When As2 Pd1 S4 (space group P21/c) is calculated with r²SCAN+rVV10, the formation energy ΔEcp relative to the most competing phases is 7 meV atom⁻¹.
When B12 H9 Mg1 (space group Cm) is calculated with r2SCAN, the formation energy ΔEcp relative to the most competing phases is 28 meV atom⁻¹.